Computed values

Task: estimate the PBEsol result for MnFe2Co3 (010) (Cmmm) (8.0 Å film).
Answer: mean nearest-neighbour distance 2.370 Å, distance between the top and bottom atomic planes of the slab 6.238 Å and shortest interatomic contact 2.329 Å